Computed values

[PBEsol ΔSCF on r2SCAN+rVV10 geometries] bare β-Ga2O3(010), surface Ga atom (bonded to 3 O, and to C of the adsorbate; 0.1 Å above the adsorbate-free surface's top heavy atom; one of 2 alike) beside reacted AlEt3 (split into C4H10Al (on Ga and O) and C2H5 (on Ga)), coverage 0.73 per nm² (remark: its lab check passed, but had no case like this; the surface is metastable, as it has a lower form; other products may be lower): core-level Ga 2p3/2 binding-energy shift (relative to the substrate's own line) = -0.25 eV